Calculated properties

| compound | system | theory | remark | +1/0 CTL relative to the Si0.25Ge0.75 VBM [eV] | 0/-1 CTL relative to the Si0.25Ge0.75 VBM [eV] |
|---|---|---|---|---|---|
| dangling bond on a Ge atom back-bonded to two Ge and one Si, near the interface between SiO2 and unstrained Si0.25Ge0.75(001) | in the Si0.25Ge0.75, 0.5 Å away from interface 2 | DFT-r2SCAN | one site in one model; one charge is only metastable; the same calculation in HSE06 failed its lab check on Si and SiC | -0.72 | -0.20 |